Task: estimate the HSE06-D3//r2SCAN+rVV10 result for hydroxylated α-Al2O3(0001) (15.3 bridging OH per nm²) with adsorbed Si2H6 (coverage 0.73 per nm², intact) (remark: not checked against measurements).
Answer: adsorption energy (negative if bound) -0.50 eV

Q: What does r2SCAN+rVV10 give for MeCHO adsorbed on dried amorphous SiO2, with strained, exposed Si and 1.4 free OH per nm² (coverage 0.69 per nm², intact) (remark: this method missed its lab check; one small patch, and a learned potential made the glass; the surface is metastable, as it has a lower form; at best metastable, as a reacted form is lower in r2SCAN+rVV10)?
A: The adsorption energy (negative if bound) is -1.25 eV.

Q: What does r2SCAN+rVV10 give for HF on aminated m-HfO2(001) with 3.8 nm⁻² of bridging NH2 and 3.8 nm⁻² of bridging OH (coverage 0.95 per nm², intact) (remark: not checked against measurements; the surface is metastable, as it has a lower form; at best metastable, as a reacted form is lower in r2SCAN+rVV10)?
A: The adsorption energy (negative if bound) is -0.49 eV.

Q: What does ωB97M-V//r2SCAN+rVV10 give for GaMe3 adsorbed on Si(111), with one Cl on each top Si atom (coverage 0.87 per nm², intact) (remark: not checked against measurements)?
A: The adsorption energy (negative if bound) is -0.42 eV.

Task: estimate the RPA@PBEsol//r2SCAN+rVV10 result for aminobenzene on an otherwise adsorbate-free Mo(110) facet (coverage 0.89 per nm², intact) (remark: not checked against measurements).
Answer: adsorption energy (negative if bound) -3.03 eV

Q: What does HSE06-D3//r2SCAN+rVV10 give for WCl6 adsorbed on bare monoclinic ZrO2(-111) (coverage 0.75 per nm², intact) (remark: not checked against measurements; at best metastable, as a reacted form is lower in r2SCAN+rVV10; a bond of the surface opens)?
A: The adsorption energy (negative if bound) is -2.31 eV.

Task: estimate the rev-vdW-DF2 result for an HEtCp molecule adsorbed on the (0001) surface of ruthenium (EtCpH: 1-ethylcyclopentadiene) (remark: this method missed its lab check).
Answer: adsorption energy E_ads (negative = bound) -2.46 eV and formation energy w.r.t. CH4(g) + H2(g) 4.65 eV

Task: estimate the r2SCAN+rVV10 result for AlCl3 adsorbed on fluorinated bixbyite Y2O3(111) with 3.1 bridging F per nm² (coverage 0.52 per nm², intact) (remark: not checked against measurements; counts from the monomer, though the vapour can be largely dimers).
Answer: adsorption energy (negative if bound) -3.61 eV